Calculated properties

| Formula | Space group | Method | Result |
|---|---|---|---|
| Sr2CuFeO3S | P4/nmm | r2SCAN | square root of the per-axis mean-square displacement (MSD) of Sr at 298 K 0.079 Å; square root of the per-axis mean-square displacement (MSD) of Cu at 298 K 0.131 Å; square root of the per-axis mean-square displacement (MSD) of Fe at 298 K 0.067 Å; square root of the per-axis mean-square displacement (MSD) of O at 298 K 0.089 Å; square root of the per-axis mean-square displacement (MSD) of S at 298 K 0.088 Å |
| NiPt2O6 | P-31m | r2SCAN+U | square root of the per-axis mean-square displacement (MSD) of Ni at 298 K 0.069 Å; square root of the per-axis mean-square displacement (MSD) of Pt at 298 K 0.054 Å; square root of the per-axis mean-square displacement (MSD) of O at 298 K 0.074 Å |